When the reaction Ru(dmbd)(CO)3 → Ru(dmbd)(CO)2* + CO* (Ru(dmbd)(CO)3 = tricarbonyl(2,3-dimethylbutadiene)ruthenium) at a full inhibitor layer of butanal (bound by butanal → C4H7O* + ½ H2; 5.6 per nm²), less one molecule per cell, on clean (100) surface of TiN (simulation cell cross-section 1.78 nm²) is calculated with r²SCAN+rVV10 (remark: not checked against measurements; a higher saddle may lie on the way; a spectator ligand has slipped on or left its metal; from a constrained structure, not a true saddle), the transition-state energy referenced to the reactants at infinite separation is 1.40 eV and the inhibitor-induced shift in transition-state energy (inhibited minus uninhibited surface, each at its best site) is 2.39 eV.
When an isolated neutral He–Ta atom pair (zero of energy at infinitely separated atoms, lowest electronic state obtained) is calculated with scalar-relativistic PBE0 (remark: not checked against measurements), the interaction potential at an internuclear distance of 0.1 Å is 9052.8 eV, the interaction potential at an internuclear distance of 0.125 Å is 6196.2 eV, the interaction potential at an internuclear distance of 0.15 Å is 4437.6 eV, the interaction potential at an internuclear distance of 0.2 Å is 2464.2 eV, the interaction potential at an internuclear distance of 0.25 Å is 1490.8 eV and the interaction potential at an internuclear distance of 0.3 Å is 969.6 eV.
When 6-atom Rh cluster on a free-standing MoS2 monolayer with 1/16 of the top-layer S atoms removed (most stable horizontal arrangement) is calculated with r²SCAN+rVV10, the shortest Rh-Rh distance in the cluster is 2.45 Å, the closest contact with a surface S atom is 2.15 Å, the Σq_Bader over the cluster atoms is 0.54 e, the Hirshfeld net spin population N↑ − N↓ of the cluster is 2.9 μB and the binding energy of the cluster to the surface, relative to the free cluster in the same frozen geometry (positive if bound) is 11.99 eV.
We ran PBEsol ΔSCF on r²SCAN+rVV10 geometries on a Si atom (bonded to H and 3 N, and to O of the surface) of intact adsorbed SiH(NMe2)3 on bare non-crystalline InGaZnO4 (areal coverage of 0.86 per square nanometer) (remark: not checked against measurements; one small patch, and a learned potential made the glass; at best metastable, as a reacted form is lower; a bond of the surface opens) and found that its core-level Si 2p3/2 binding-energy shift (relative to Si bonded to H and 3 N in gaseous SiH(NMe2)3) is 0.73 eV.
When Re [P63/mmc, #194] is calculated with r2SCAN, the clamped-ion bulk modulus under uniform strain is 389 GPa.
We ran rev-vdW-DF2 on the P_Al defect 4.9 Å beneath the Al/Sc-terminated (111) surface of Al3Sc and found that its vertical offset of P above the highest atoms of the clean substrate is -4.97 Å, its P offset from the lattice site is 0.06 Å, its d_min(P–Sc) is 2.70 Å, its d_min(P–Al) is 2.92 Å, its Bader effective charge of P is -1.52 e and its maximal displacement magnitude among host atoms is 0.23 Å.
We ran RPBE on interstitial F in Ni [Fm-3m] (in the lowest form on its migration path) (remark: this method missed its lab check) and found that its relaxation volume ΔV_rel is 16.4 Å³.
When propene adsorbed on hydroxylated α-Al2O3(0001), with 15.3 bridging OH per nm² (undissociated, 0.73 molecules/nm²) is calculated with rev-vdW-DF2//r²SCAN+rVV10 (remark: not checked against measurements), the adsorption energy (negative if bound) is -0.35 eV.
When the reaction MoCp2H2 → C10H11Mo* + H* (by C-H scission; MoCp2H2 = bis(cyclopentadienyl)dihydridomolybdenum) on clean Cu(111) (simulation cell cross-section 0.88 nm²) is calculated with r²SCAN+rVV10, the C–H separation at the saddle point for the bond that breaks is 1.53 Å and the lower bound on ν_imag of the transition state is 1016 cm⁻¹.
We ran r2SCAN on C bound to the Rh vacancy in AlRh [Pm-3m, #221] (carbon with 4 Al and 1 Rh in its coordination shell) and found that its ħω_min of the three C normal modes (frozen host) is 54 meV, its ħω_2 of C in the frozen host (ω_1 ≤ ω_2 ≤ ω_3) is 77 meV and its highest C vibrational frequency ħω in the rigid-lattice approximation is 77 meV.
When zinc blende GaN with As on 8.33% of the anion sites (Ga48N44As4 periodic cell, no epitaxial constraint, relaxed lattice) is calculated with HSE06 on r²SCAN+rVV10 geometries (remark: not checked against measurements), the ΔE_v relative to wurtzite (anion alignment) is 0.28 eV and the CBM relative to wurtzite CBM (aligned at the anions) is -0.31 eV.
We ran transition-state theory on rev-vdW-DF2//r²SCAN+rVV10 (no better than guessing on published processes) on the initial uptake of tetrakis(dimethylamido)hafnium after the inhibitor (dimethylamino)trimethylsilane (100 Pa; a layer with a one-molecule gap in each cell wherever it stays) on Mo(110) (clean) vs. a-HfO2 (6.7 OH nm⁻²) (at 10 Pa precursor) (remark: this method missed its lab check on sticking probabilities; first steps on ideal surfaces, not a film's selectivity; one patch of a glass that a learned potential made; this approach missed its lab check on selectivity; uptake on HfO2 is rough; uptake on Mo(110) may be too high) and found that its log10 of the uptake selectivity for Mo(110) over HfO2 (ratio of rates) at 150 °C is 3.1 and its log10 of the uptake selectivity for Mo(110) over HfO2 (ratio of rates) at 250 °C is 4.3.
We ran RPBE on the Al-terminated θ-CuAl2(110) / C54 TiSi2(001) junction (listed from the bottom up, strained by up to 1.4%, each crystal's close-packed rows turned from the last one's by 1°, with a the shortest axis and c the longest) (remark: the same calculation in r2SCAN missed its lab check; an idealized interface; a lower structure may exist) and found that its W_adh for CuAl2 (bottom)/TiSi2 (top) is 2.04 J m⁻².
We ran r²SCAN+rVV10 on rescaled rev-vdW-DF2 geometries on Al/Co-terminated CoAl(110) with one Co atom 2.1 Å below the surface replaced by W (remark: the same calculation in rev-vdW-DF2 missed its lab check on pure metals; the slab may have a lower magnetic state) and found that its formation energy of substitutional W on the Co site, referenced to solid W and ferromagnetic solid Co is 2.09 eV and its segregation energy ΔE_seg referenced to a like site 4.1 Å beneath the surface (negative values favour this site) is -1.18 eV.
When the third transition state in the aqueous cleavage of the Si-N bond of Si(NH2)3-NH2 (a cluster model of silicon nitride) by OH⁻ (3 further explicit waters, etchant at 1 mol/L, associative path; at this point: Si-N breaks and H transfer) is calculated with ωB97M-V/SMD//B3LYP-D4, the WBI(Si–N_leaving) is 0.22, the q_IAO(central Si) is 1.74 e and the IAO partial charge of the leaving nitrogen atom is -0.80 e.
When the monoclinic HfO2 (P21/c) (010) surface (with water at a chemical potential of -1.0 eV from a free molecule's energy at 0 K, lowest termination found) is calculated with r²SCAN+rVV10 (remark: not checked against measurements), the water coverage is 7.6 H2O per nm².
We ran r²SCAN + Boltzmann transport with a constant mean free path on LuRu3B2 [P6/mmm] (r2SCAN structure) (remark: not checked against measurements) and found that its relative resistivity change in a transverse magnetic field (orbital effect, averaged over three axes, B times mean free path of 100 T nm) is 1.6 %, its relative resistivity change in a transverse magnetic field (orbital effect, averaged over three axes, B times mean free path of 1000 T nm) is 37 %, its ordinary (orbital) longitudinal magnetoresistance averaged over three axes at a field–mean-free-path product of 100 T nm is 0.86 % and its ordinary (orbital) longitudinal magnetoresistance averaged over three axes at a field–mean-free-path product of 1000 T nm is 16 %.
When the (001) surface of MoSi2 [I4/mmm, #139] (outer planes as cut: Si/Mo/Si/Si at depths of 0.0/1.3/2.6/3.9 Å, axes: 3.2 × 3.2 × 7.9 Å) is calculated with r²SCAN+rVV10//rev-vdW-DF2 (remark: not checked against measurements), the surface energy γ is 2.72 J m⁻².
When AlMe2Cl adsorbed on β-Si3N4(0001) with 6.0 NH2 and 6.0 NH per nm² (undissociated, 0.67 molecules/nm²) is calculated with r²SCAN+rVV10, the net Bader charge of the adsorbate is -0.01 e and the vacuum-level change caused by the adsorbate is 1.14 eV.
We ran CCSD(T)//ωB97X-D3(BJ) on gaseous PBr3 (name: phosphorus tribromide) (remark: not checked against measurements) and found that its adiabatic ionisation energy is 9.37 eV, its electron affinity at the fixed neutral geometry is 0.30 eV, its adiabatic EA is 1.67 eV and its vertical detachment energy (VDE) of the anion is 3.51 eV.
We ran r²SCAN+rVV10 on polar orthorhombic (Pca21) HfO2 with Ni on 9.38% of the cation sites and compensating vacancies on 4.69% of the O sites (stress-free, one quasi-random Hf29Ni3O61 cell) and found that its density is 10.003 g/cm^3 and its effective infrared-active mode frequency is 305 cm⁻¹.
When an O atom (neighbours In at 2.07 Å (which has 5 O), In at 2.07 Å (5 O), In at 2.12 Å (5 O); 2.74 Å from the defect) at an O vacancy (charge +2; the missing O was bonded to 1 In, 1 Ga and 1 Zn; nearest metals Zn at 2.4 Å, Ga at 2.7 Å, In at 2.8 Å, Zn at 3.2 Å and Zn at 3.3 Å) in amorphous In-Ga-Zn-O (In:Ga:Zn = 5:1:6) (spectral broadening 1 eV, measured ZnO peak used as the energy calibration standard) is calculated with r²SCAN with half a core hole (remark: not checked against measurements; a learned potential made the glass), the X-ray absorption cross-section σ at O K-edge peak 1 of 3 is 1.22 Mb, the σ_peak (O K-edge, 2nd of 3 peaks) is 0.88 Mb and the O K-edge XANES peak cross-section (peak 3 of 3) is 0.57 Mb.
When a surface Si atom (bonded to Cl and 2 Si, and to O of the adsorbate; 1.9 Å below the adsorbate-free surface's top heavy atom; one of 2 alike) beside reacted H2O2 (split into H2O (with no bond to the surface) and O (on Si)) on (2×1)-reconstructed Si(100) surface with each dimer atom capped by one Cl (areal coverage of 0.85 per square nanometer) is calculated with HSE06 ΔSCF on r²SCAN+rVV10 geometries (remark: other products may be lower), the Si 2p3/2 binding energy (referenced to the vacuum level of the adsorbate-free surface, calibrated to one measured line) is 106.71 eV and the Si 2p3/2 relative binding energy (substrate line set to zero) is 1.64 eV.
When the vacancy left by a missing Ca atom in the Ca-terminated (311) surface of C15 Al2Ca (non-reconstructed surface, lowest-γ termination) is calculated with r2SCAN (remark: this method missed its lab check on pure metals' adatoms; its lowest form is Al vacancy plus Al on Ca's site; a lower path may exist; this ideal face wouldn't be stable in equilibrium), the E_m (∥ [0-11]) is 1.15 eV, the activation energy for diffusion along [0-11] (formation + migration), stoichiometric crystal at 300 °C is 2.01 eV and the diffusion barrier along [0-11] measured from the lowest-energy metastable state on the pathway is 1.09 eV.